We ran rev-vdW-DF2 on subsurface hydrogen occupying an interstitial position in Ir(111) (H adlayer at 10.3 at./nm² (6 at./cell), most weakly held atom buried at its energetically preferred site no more than 2.15 Å down, rest of the layer still on the surface) (remark: this method missed its lab check on pure metals; metastable, as a structure with another adatom moved lies lower) and found that its energy relative to the H adatom is 1.42 eV.
We ran r²SCAN+rVV10 on rescaled rev-vdW-DF2 geometries on subsurface interstitial H under the Al-terminated Al3Ta(110) surface (the most weakly bound atom of an adsorbed layer of 10.0 H atoms/nm² (7 per cell), with the others left on the surface, most stable site 2.15 to 5 Å deep) (remark: the same calculation in rev-vdW-DF2 missed its lab check on pure metals) and found that its energy relative to the H adatom is 0.81 eV.
We ran BEEF-vdW on rescaled rev-vdW-DF2 geometries on atomic hydrogen incorporated interstitially just below the Si-terminated (011) facet of IrSi (axes b < a < c, the most weakly bound atom of an adsorbed layer of 10.2 H atoms/nm² (8 per cell), with the others left on the surface, most stable site 2.15 to 4.3 Å deep) (remark: the same calculation in rev-vdW-DF2 missed its lab check on pure metals; a whole plane shifted sideways, so it may depend on the slab's size) and found that its energy relative to the H adatom is 1.58 eV.
When subsurface hydrogen occupying an interstitial position in Pt(111) (H adlayer at 14.8 at./nm² (7 at./cell), most weakly held atom buried at its energetically preferred site no more than 2.15 Å down, rest of the layer still on the surface) is calculated with r²SCAN+rVV10 on rescaled rev-vdW-DF2 geometries (remark: the same calculation in rev-vdW-DF2 missed its lab check on pure metals), the energy relative to the H adatom is 0.68 eV.
We ran RPBE on rescaled rev-vdW-DF2 geometries on a subsurface H interstitial in IrAl(110) (Al/Ir termination) (adsorbate density 9.8 H nm⁻² (5/cell), lowest-energy position of the weakest-bound atom for depths from 2.15 to 4.3 Å, remaining adsorbates on the surface) (remark: the same calculation in rev-vdW-DF2 missed its lab check on pure metals) and found that its energy relative to the H adatom is 1.73 eV.
When subsurface H interstitial at the Si-terminated (112) surface of tetragonal WSi₂ (adsorbate density 9.7 H nm⁻² (8/cell), lowest-energy position of the weakest-bound atom for depths from 2.15 to 4.3 Å, remaining adsorbates on the surface) is calculated with BEEF-vdW on rescaled rev-vdW-DF2 geometries (remark: the same calculation in rev-vdW-DF2 missed its lab check on pure metals), the energy relative to the H adatom is 1.50 eV.
We ran rev-vdW-DF2 on a subsurface H interstitial in NiAl(110) (Al/Ni termination) (H adlayer at 10.0 at./nm² (7 at./cell), most weakly held atom buried at its energetically preferred site no more than 2.15 Å down, rest of the layer still on the surface) (remark: this method missed its lab check on pure metals) and found that its energy relative to the H adatom is 0.57 eV.
When interstitial H in the subsurface of Si-terminated C54-TiSi₂(111) (axes a < b < c, the most weakly bound atom of an adsorbed layer of 10.3 H atoms/nm² (7 per cell), with the others left on the surface, most stable site 2.15 to 4.3 Å deep) is calculated with BEEF-vdW on rescaled rev-vdW-DF2 geometries (remark: the same calculation in rev-vdW-DF2 missed its lab check on pure metals; the clean surface is partly reconstructed; the layer reconstructs the surface, and other reconstructions may be lower), the energy relative to the H adatom is 0.64 eV.
When subsurface hydrogen occupying an interstitial position in Ru(0001) (H adlayer at 15.7 at./nm² (9 at./cell), most weakly held atom buried at its energetically preferred site no more than 2.15 Å down, rest of the layer still on the surface) is calculated with BEEF-vdW on rescaled rev-vdW-DF2 geometries (remark: the same calculation in rev-vdW-DF2 missed its lab check on pure metals), the energy relative to the H adatom is 0.83 eV.
When a subsurface H interstitial in NiSi(111) (Ni/Si termination) (axes b < a < c, the most weakly bound atom of an adsorbed layer of 10.4 H atoms/nm² (8 per cell), with the others left on the surface, most stable site up to 2.15 Å deep) is calculated with BEEF-vdW on rescaled rev-vdW-DF2 geometries (remark: the same calculation in rev-vdW-DF2 missed its lab check on pure metals; reference state: metastable, as a structure with two adatoms bonded lies lower), the energy relative to the H adatom is 0.45 eV.
When atomic hydrogen incorporated interstitially just below the Si-terminated (111) facet of CoSi₂ (adsorbate density 10.1 H nm⁻² (5/cell), lowest-energy position of the weakest-bound atom for depths from 2.58 to 5.16 Å, remaining adsorbates on the surface) is calculated with RPBE on rescaled rev-vdW-DF2 geometries (remark: the same calculation in rev-vdW-DF2 missed its lab check on pure metals; the thin clean slab is slightly more stable with its upper planes slid), the energy relative to the H adatom is 1.22 eV.
When atomic hydrogen incorporated interstitially just below the Si-terminated (011) facet of PtSi (axes b < a < c, 1.3 H atoms/nm², most stable site up to 2.37 Å deep) is calculated with RPBE on rescaled rev-vdW-DF2 geometries (remark: the same calculation in rev-vdW-DF2 missed its lab check on pure metals; a host atom moved far off its site; reference state: run without spin, though it may be magnetic), the energy relative to the H adatom is 1.55 eV.
When subsurface interstitial H under the Rh(111) surface (the most weakly bound atom of an adsorbed layer of 10.6 H atoms/nm² (6 per cell), with the others left on the surface, most stable site 2.15 to 4.3 Å deep) is calculated with r²SCAN+rVV10 on rescaled rev-vdW-DF2 geometries (remark: the same calculation in rev-vdW-DF2 missed its lab check on pure metals; the slab may have a lower magnetic state), the energy relative to the H adatom is 0.83 eV.
When subsurface interstitial H under the W(110) surface (the most weakly bound atom of an adsorbed layer of 15.8 H atoms/nm² (9 per cell), with the others left on the surface, most stable site up to 2.15 Å deep) is calculated with RPBE on rescaled rev-vdW-DF2 geometries (remark: the same calculation in rev-vdW-DF2 missed its lab check on pure metals; metastable, as a structure with another adatom moved lies lower), the energy relative to the H adatom is 1.17 eV.
When subsurface hydrogen occupying an interstitial position in Cu(111) (adsorbate density 9.9 H nm⁻² (5/cell), lowest-energy position of the weakest-bound atom for depths from 2.15 to 4.3 Å, remaining adsorbates on the surface) is calculated with BEEF-vdW on rescaled rev-vdW-DF2 geometries (remark: the same calculation in rev-vdW-DF2 missed its lab check on pure metals), the energy relative to the H adatom is 0.58 eV.
When subsurface interstitial H under the Mo(110) surface (the most weakly bound atom of an adsorbed layer of 10.7 H atoms/nm² (6 per cell), with the others left on the surface, most stable site 2.15 to 4.3 Å deep) is calculated with rev-vdW-DF2 (remark: this method missed its lab check on pure metals), the energy relative to the H adatom is 1.24 eV.
We ran rev-vdW-DF2 on subsurface H interstitial at the Al-terminated θ-CuAl₂(001) surface (adsorbate density 9.6 H nm⁻² (7/cell), lowest-energy position of the weakest-bound atom for depths from 2.15 to 5 Å, remaining adsorbates on the surface) (remark: this method missed its lab check on pure metals) and found that its energy relative to the H adatom is 0.40 eV.
When a subsurface H interstitial in CoSi(100) (Co/Si termination) (1.3 H/nm², most stable site at depth ≤ 2.15 Å) is calculated with rev-vdW-DF2 (remark: this method missed its lab check on pure metals), the energy relative to the H adatom is 0.84 eV.